Calculated properties

Compound	Space group	Method	Remark	Formation energy from the elements [eV/atom]
ZrCu<sub>3</sub>S<sub>4</sub> (zirconium copper sulfide)	P-43m	MACE-MPA-0 (machine-learned potential)	-	-0.63
ZrTa<sub>2</sub>C (zirconium tantalum carbide)	Cmmm	DFT-LDA	-	-0.44
Ca<sub>3</sub>VN<sub>3</sub> (calcium vanadium nitride)	Cmcm	DFT (PBEsol)	-	-1.18
MgAg<sub>2</sub>GeS<sub>4</sub>	I-4	BEEF-vdW	-	-0.61
Y<sub>3</sub>Ru<sub>2</sub>Cu intermetallic	P4/mmm	DFT-LDA	doubtful: it includes the strain energy of another functional's geometry	-0.27
cesium tellurite	P321	DFT (PBEsol)	-	-1.52
CaZrBi2	R-3m	PET-OMat-S (machine-learned potential)	-	-0.52
In4AlBi5	I-4	DFT-LDA	doubtful: it includes the strain energy of another functional's geometry	0.05
Hf<sub>4</sub>BN	Cmmm	rev-vdW-DF2	doubtful: it includes the strain energy of another functional's geometry	-0.83
La<sub>2</sub>Bi<sub>2</sub>O<sub>4</sub>SeS	Pm	DFT-LDA	-	-2.10
TaSi4C3Ge2	Cm	DFT (PBEsol)	-	0.22
PtCu<sub>2</sub>Al<sub>3</sub> intermetallic	Cmmm	SCAN+rVV10	-	-0.65
PtAgCu2	P2/m	r2SCAN meta-GGA	-	-0.01
Hf<sub>3</sub>MoIr<sub>2</sub> intermetallic	Cmmm	MS2	doubtful: it includes the strain energy of another functional's geometry	-0.74
TiPTe	Immm	DFT (PBEsol)	-	-0.82
titanium(III) sulfide	R-3m	DFT-LDA	-	-1.59